| Compound | Space group | Theory | Average interband ε₂ between 800 and 2500 nm |
|---|---|---|---|
| PdAg4Au4 | I4/mmm | r2SCAN meta-GGA | 29 |
| tetragonal YFeBN | P4/nmm | r2SCAN meta-GGA | 15 |
| hexagonal Sc₆CoAs₂ | P6̄2m | r2SCAN meta-GGA | 26 |
| orthorhombic Y₇Ge₃N₂ | Cmmm | r2SCAN meta-GGA | 22 |